Calculated properties

We ran ωB97M-V/SMD//B3LYP-D4 on the aqueous cleavage of the Si-Si bond of Si(OSiH3)3-SiH3 (a cluster model of silicon under its native oxide) by HF (3 further explicit waters, etchant at 1 mol/L, associative path) (remark: this method missed its lab check) and found that its Gibbs free energy barrier at 25 °C (largest rise from the reactants or any preceding minimum) is 99.8 kJ mol⁻¹, its decadic logarithm of the Eyring–Polanyi rate per bond in s⁻¹ at 25 °C with etchant at 1 mol dm⁻³ is -4.7 and its common logarithm of the per-bond second-order rate constant k2 in L mol⁻¹ s⁻¹ (Eyring theory, 25 °C, infinite dilution) is -4.7.